First-principles data

optB88-vdW run on SrAg2InGe (space group Imm2) (remark: doubtful: it includes the strain energy of another functional's geometry) finished: formation energy = -0.30 eV per atom
MACE-MPA-0 (machine-learned potential) run on hexagonal Ca4Nb2Se9 (space group P6_3/m) finished: formation energy = -1.25 eV per atom
PET-MAD-S 1.6 (machine-learned potential) run on trigonal Al2CF2 (space group P-3m1) finished: formation energy = -1.93 eV per atom
optB88-vdW run on monoclinic Sr6Ag3Al2Sn (space group C2) (remark: doubtful: it includes the strain energy of another functional's geometry) finished: formation energy = -0.36 eV per atom